gas-phase reaction PI2 → PI + I
functional: PBE0-D3(BJ)
interatomic distance from phosphorus to the iodine atom of the leaving ligand in the reactant: 2.412 Å
sum of Wiberg-Mayer bond orders to the leaving ligand: 1.15
relaxed bond force constant k_relaxed for the bond that dissociates: 181 N/m
atoms-in-molecules (AIM) charge on the leaving ligand in the reactant: -0.14 e
De to unrelaxed fragments: 235 kJ mol⁻¹